First-principles data

| compound | space group | case | theory | remark | result |
|---|---|---|---|---|---|
| MgHg3SeTe3 | P3m1 | - | PBEsol+D3(BJ) | - | computed electronic band gap 0.00 eV |
| In2GaAs3 | C2/m | at 2 GPa | PBEsol | - | volume 21.1 Å³ per atom |
| Fe₅Ge₂ | No. 12 | FM ordering | MS-PBEl | - | net magnetization 1.79 μB per atom |
| In₄Ga₃AlAs₈ | No. 115 | +3% axial strain along [110] at fixed cross-section | r2SCAN | - | computed electronic band gap 0.25 eV |
| TaSn₃S₅Te₃ | No. 156 | - | r2SCAN+D3(BJ) | - | formation energy per atom -0.32 eV/atom |
| RuRhCo₆ | No. 25 | ε_biax = +1% in the (001) plane | r2SCAN | - | net magnetization 1.44 μB per atom |
| HfZr₂Se₃Te₂S | No. 8 | - | LDA | doubtful: it includes the strain energy of another functional's geometry | formation energy per atom -1.22 eV/atom |
| CdRuNi₂C | No. 123 | ε_[100] = +1.5%, uniaxial | HSE06 | - | computed electronic band gap 0.00 eV |
| Ti₂Ni₃Cu₃ | No. 155 | - | AM05 | - | D(E) averaged from about 0.2 eV below to about 0.2 eV above EF 0.498 states/eV per atom |
| SnC6Si | Amm2 | +2% uniaxial strain along [010] | rev-vdW-DF2 | doubtful: the k-mesh, or the interpolation on it, may be too coarse | reflectivity at 589 nm 18.52 %; index of refraction n for 589 nm light 2.117; k at 589 nm 0.823 |
| Ta₃Ru₄Cu | No. 47 | ε_[001] = +2%, uniaxial | mBEEF | - | D(E) averaged from about 0.2 eV below to about 0.2 eV above EF 0.301 states/eV per atom |
| In₂Ga₄SeS₅ | No. 8 | [010]–[100] shear strain: +1.8% | r2SCAN+D3(BJ) | - | computed min. direct gap 1.496 eV |
| LaMn2Sn2 | I4/mmm | - | PBEsol | not the ground state | formation energy per atom -0.20 eV/atom |
| In₅SbAs₄ | No. 139 | - | PBEsol | - | D(E) averaged from about 0.2 eV below to about 0.2 eV above EF 0.552 states/eV per atom |
| AgYS2O8 | C2/m | on the lattice of AgInS2O8 | r2SCAN | - | energy at which optical absorption first reaches 10 per micrometre 6.723 eV; reflectivity at 589 nm 6.781 %; index of refraction n for 589 nm light 1.704; k at 589 nm 0.000; index of refraction n for 193 nm light 2.025; k at 193 nm 0.055 |
| Pd5Mn2Sb | I4/mmm | - | r2SCAN | not the ground state | D(E) averaged from about 0.2 eV below to about 0.2 eV above EF 0.407 states/eV per atom; spin polarization ratio near the Fermi energy 4.74 %; largest single-site spin moment (m_max) 4.101 μ_B |